Calculated properties

At the LDA level, Mg3Si2Y3Zn (#189) shows a ΔE_f of -0.57 eV/atom.